DFT results

[an independent-particle absorption spectrum (r²SCAN, shifted to HSE06's gap)] Bi2GeO8Te (P-1, No. 2), gap: HSE06, wavelength: 589, thickness: 500: Abbe value = 28.0